DFT results

formula  space group  system  theory  result
tetragonal PbCs<sub>2</sub>Br<sub>2</sub>Cl<sub>4</sub>  I4/mmm, no. 139  -  r²SCAN+rVV10  volume 32.5 Å³ per atom
Mn2TlSbTe  I4mm  transition: Néel  r²SCAN fit to orders, mean field  Néel temperature in the mean-field approximation from a fit to the energies of magnetic configurations 1000 K
rhombohedral RhNiO<sub>3</sub>  R-3, no. 148  -  DFT-r2SCAN  magnetic moment per atom 0.20 Bohr magnetons per atom
Na3MgNbO5  P2/c  -  DFT-r2SCAN  magnetic moment per atom 0.00 Bohr magnetons per atom